| Crystal | Functional | Remark | ΔEr (each adsorbed species calculated separately) [eV] |
|---|---|---|---|
| reaction Al(CH3CH(CH2)CH3)(Cp)* → Al(CH3CH(CH2)CH3)* + (Cp)* on Al-terminated Al3Ti(110) | r2SCAN+rVV10//rev-vdW-DF2 | this method puts whole depositions too far uphill | -0.04 |